DFT results

At the r2SCAN+rVV10 level, a surface O atom (bonded to Si, and to Al of the adsorbate; 0.3 Å below the adsorbate-free surface's top heavy atom) beside the adsorbed product of the step O-AlMe(OiPr)* + O3 → O-AlMe(OCMe2-OOOH)* (earlier: AlMe2(OiPr) monomer binds at O-H and loses Me as CH4) on (101) face of alpha-cristobalite SiO2 carrying 4.9 hydroxyls per square nanometre as single silanols (coverage 0.61 per nm²) (remark: the product may have lower forms) shows a d(O–Si) of 1.59 Å and a surface–adsorbate O–Al bond length of 1.73 Å.